Simulation summary

We ran PBE on tetragonal OsBeMn2Ti4 in P4/mmm, No. 123 and found that its enthalpy of mixing ΔH_mix from the Fm-3m end members Ti2MnOs and Ti2MnBe is 22.69 meV per atom.